Computed values

Q: What does ωB97X-D3(BJ) give for the gas-phase reaction MoOF4 + Si(NH2)4 → MoO(NH2)F3 + SiF(NH2)3 (second reactant: a molecular model of an amino group; surface modeled: silicon nitride)?
A: The reacting Mo-F bond length in reactant 1 is 1.84 Å, the Mayer bond order in reactant 1 of the Mo–F bond involved in the reaction is 0.90, the q_Hirshfeld(Mo) in the first reactant is 1.13 e, the length of the reacting Si–N bond in the second reactant is 1.72 Å, the MBO of the reacting Si–N bond in reactant 2 is 1.18 and the Hirshfeld charge on Si in the second reactant is 0.46 e.

Q: What does ωB97X-D3(BJ) give for the encounter complex for gas-phase conversion of MoF₆ and AlI₃ into MoF₅I and AlFI₂ by ligand exchange (2S+1 = 1)?
A: The distance between the Mo and F atoms whose bond is broken in the reaction is 1.93 Å, the Mayer bond order of the Mo–F bond broken in the reaction is 0.55, the distance between the Al and I atoms whose bond is broken in the reaction is 2.46 Å, the Mayer bond order of the Al–I bond broken in the reaction is 1.18, the Mo–I distance (bond formed in the reaction) is 4.38 Å and the Mayer bond index of the Mo-I bond that the reaction creates is 0.03.